First-principles data

Within DFT-PBEsol, TiNbCSn (space group P-6m2) is found to have an electronic density of states near the Fermi level (within about 0.4 eV) of 0.523 states/eV per atom.

Within DFT (r2SCAN), a neutral zinc antisite on the niobium site (Zn_Nb) in NbZn2Ga (space group P4/mmm) (periodic cell with 32 atoms) is found to have an electronic density of states near the Fermi level (within about 0.4 eV) of 0.259 states/eV per atom.

Within DFT (r2SCAN), Mg3Pd4Al (space group I4/mmm) is found to have an electronic density of states near the Fermi level (within about 0.4 eV) of 0.369 states/eV per atom.

Within DFT-PBEsol, Pt substituting for Cu (site 2 of 3) in Y6PdCu5 (space group Cmmm) (1 in 15) is found to have an electronic density of states near the Fermi level (within about 0.4 eV) of 0.686 states/eV per atom.

Silicon replacing gallium (Si_Ga) (5-fold site) in SrPtGa3 (space group C2/c) (on 1 of 18 sublattice sites) was studied in r2SCAN+D3(BJ), where its electronic density of states near the Fermi level (within about 0.4 eV) equals 0.298 states/eV per atom.

Within DFT-PBEsol, a neutral interstitial boron atom (B_i) in Sc2HfIr9 (space group P4/mmm) (periodic cell with 24 atoms) is found to have an electronic density of states near the Fermi level (within about 0.4 eV) of 0.739 states/eV per atom.

Within hybrid DFT (HSE06), sulfur replacing phosphorus (S_P) (next to 1 P and 3 Pd) in Pd3AuP8 (space group R-3) (6.25% S substitution) is found to have an electronic density of states near the Fermi level (within about 0.4 eV) of 0.315 states/eV per atom.

Within TASK, chlorine replacing phosphorus (Cl_P) in Sc2HfP2 (space group P4/mbm) (on 1 of 16 sublattice sites) is found to have an electronic density of states near the Fermi level (within about 0.4 eV) of 0.606 states/eV per atom.

Chlorine replacing oxygen (Cl_O) in CuAl2O4 spinel (on 1 of 16 sublattice sites) was studied in DFT-PBEsol, where its electronic density of states near the Fermi level (within about 0.4 eV) equals 0.445 states/eV per atom, its spin polarisation of the electronic states near the Fermi level equals -58.41 %, its total magnetic moment per cell equals 3 μ_B and its maximum local spin moment equals 0.557 μ_B.

L12 Ni3In was studied in DFT (r2SCAN), where its electronic density of states near the Fermi level (within about 0.4 eV) equals 0.743 states/eV per atom, its spin polarisation of the electronic states near the Fermi level equals -52.41 % and its maximum local spin moment equals 0.340 μ_B.

VFe2S4 (space group Pm) was studied in DFT-PBEsol, where its electronic density of states near the Fermi level (within about 0.4 eV) equals 0.594 states/eV per atom.

Co3Pt2NiSi3 (space group P3m1) was studied in hybrid DFT (HSE06), where its electronic density of states near the Fermi level (within about 0.4 eV) equals 0.281 states/eV per atom.

Within HISS, Nb2GaC MAX phase is found to have an electronic density of states near the Fermi level (within about 0.4 eV) of 0.313 states/eV per atom.

Within hybrid DFT (HSE06), a neutral aluminum antisite on the yttrium site (Al_Y) in Mg3Y3PdCuAl (space group P3) (periodic cell with 27 atoms) is found to have an electronic density of states near the Fermi level (within about 0.4 eV) of 0.537 states/eV per atom.

Within DFT-PBEsol, V5B2P (space group I4/mcm) is found to have an electronic density of states near the Fermi level (within about 0.4 eV) of 0.363 states/eV per atom.

A neutral Cu-on-Nb antisite in Nb2Co3Cu (space group R-3m) (24-atom cell) was studied in hybrid DFT (HSE06), where its electronic density of states near the Fermi level (within about 0.4 eV) equals 0.446 states/eV per atom, its spin polarisation of the electronic states near the Fermi level equals 12.61 %, its total magnetic moment per cell equals 26.32 μ_B and its maximum local spin moment equals 2.074 μ_B.

Within r2SCAN+SOC, palladium replacing silver (Pd_Ag) (site 4 of 9) in Au3Ag9Sn4 (space group P3m1) (11.1% Pd substitution) is found to have an electronic density of states near the Fermi level (within about 0.4 eV) of 0.335 states/eV per atom.

Titanium replacing niobium (Ti_Nb) (next to 4 Ge, 4 Nb, 4 Ni and 1 Si) in ordered NbNiGe0.5Si0.5 (space group P4mm) (on 1 of 8 sublattice sites) was studied in hybrid DFT (HSE06), where its electronic density of states near the Fermi level (within about 0.4 eV) equals 0.562 states/eV per atom.

Within r2SCAN+SOC, La2Pt3Sn (space group P63/mmc) is found to have an electronic density of states near the Fermi level (within about 0.4 eV) of 0.656 states/eV per atom.

La2Ni4GeP3 (space group Cmm2) was studied in GAM, where its electronic density of states near the Fermi level (within about 0.4 eV) equals 0.567 states/eV per atom.

Y2IrRh (space group Fm-3m) was studied in DFT-PBEsol, where its electronic density of states near the Fermi level (within about 0.4 eV) equals 0.401 states/eV per atom.

HfZr5RuS (space group P1) was studied in DFT (r2SCAN), where its electronic density of states near the Fermi level (within about 0.4 eV) equals 0.655 states/eV per atom and its ΔH_mix relative to Zr6RuS (P-1) and Hf6RuS (P-1) equals -6.606 meV per atom.

Mg substituting for Zn in TiAu3Zn2 (space group P4/mmm) (1 in 8) was studied in DFT (LDA), where its electronic density of states near the Fermi level (within about 0.4 eV) equals 0.576 states/eV per atom, its spin polarisation of the electronic states near the Fermi level equals 3.17 % and its maximum local spin moment equals 0.585 μ_B.

Within r2SCAN+SOC, calcium replacing strontium (Ca_Sr) (next to 6 P and 8 Pd) in Sr2Pd3P3 (space group Immm) (12.5% Ca substitution) is found to have an electronic density of states near the Fermi level (within about 0.4 eV) of 0.342 states/eV per atom.

A neutral Ir vacancy (10-fold site) in Y4Ir4Ga (space group C2/m) (27-atom cell) was studied in BEEF-vdW, where its electronic density of states near the Fermi level (within about 0.4 eV) equals 0.605 states/eV per atom.

Within DFT (LDA), Pd substituting for Ru in CaRuRhC2 (space group I-4m2) (1 in 5) is found to have an electronic density of states near the Fermi level (within about 0.4 eV) of 0.307 states/eV per atom.

A neutral molybdenum vacancy (V_Mo) in ScMoB2 (space group Amm2) (periodic cell with 28 atoms) was studied in hybrid DFT (HSE06), where its electronic density of states near the Fermi level (within about 0.4 eV) equals 0.349 states/eV per atom.

Within hybrid DFT (HSE06), nitrogen replacing sulfur (N_S) in Ta14AuS2 (space group R-3) (on 1 of 4 sublattice sites) is found to have an electronic density of states near the Fermi level (within about 0.4 eV) of 0.506 states/eV per atom.

delta′-Ti2N (space group I41/amd) was studied in optB88-vdW, where its electronic density of states near the Fermi level (within about 0.4 eV) equals 0.497 states/eV per atom.

Within hybrid DFT (HSE06), tungsten replacing scandium (W_Sc) in Sc2AsSe (space group P63/mmc) (on 1 of 16 sublattice sites) is found to have an electronic density of states near the Fermi level (within about 0.4 eV) of 0.295 states/eV per atom.

Ni substituting for Co in IrRhCoCu (space group P3m1) (1 in 9) was studied in DFT (r2SCAN), where its electronic density of states near the Fermi level (within about 0.4 eV) equals 0.745 states/eV per atom, its spin polarisation of the electronic states near the Fermi level equals -15.64 %, its total magnetic moment per cell equals 28.88 μ_B and its maximum local spin moment equals 2.126 μ_B.

ScZnVO4 (space group Imma) was studied in AM05, where its electronic density of states near the Fermi level (within about 0.4 eV) equals 0.359 states/eV per atom, its spin polarisation of the electronic states near the Fermi level equals 95.04 % and its maximum local spin moment equals 1.726 μ_B.